Computed values

BiIn3S6 in P21/m by HSE06 -> electronic dielectric constant 7.98, optical index n 2.82, optical birefringence 0.370, R (below E_g) 0.228, electronic polarizability 38.5 Å³ per formula unit
ZnBeS2 in Pmc2_1 by r²SCAN -> electronic dielectric constant 5.20, ionic dielectric constant 2.73, optical index n 2.28, optical birefringence 0.039, R (below E_g) 0.152, electronic polarizability 9.41 Å³ per formula unit